| crystal | space group | method | energy of formation [eV per atom] |
|---|---|---|---|
| HfRhIr2 | P4/mmm | r2SCAN meta-GGA | -0.85 |